free-standing (001) slab of monoclinic (P21/c) Hf$_{0.5}$Zr$_{0.5}$O$_{2}$ with 2 cation layers, alternating Hf and Zr planes, bare surfaces by PBEsol on r2SCAN+rVV10 geometries (remark: not checked against measurements; it may have no barrier to the lower form; only metastable) => surface energy σ (mean of both faces) 1.81 J/m^2, energy with respect to the bulk monoclinic (P21/c) phase 1503.0 meV per cation, magnitude of the vacuum-level offset between the two faces 0.12 eV